{"compound": "model 2 of the amorphous SiO₂/amorphous InGaZnO₄ heterostructure", "system": "Zn atom (bonded to 3 O at 1.93 to 2.09 Å and 1 N at 1.95 Å; bonded to the added N; 1.4 Å into the amorphous InGaZnO4 from the interface) at an O vacancy with added N (charge -1; 2.2 Å into the amorphous InGaZnO4 from the interface) in a stack", "method": "HSE06 hybrid DFT", "remark": "one small model of the interface; includes a wider rearrangement of the stack", "ground-state IAO charge of Zn [e]": 1.52}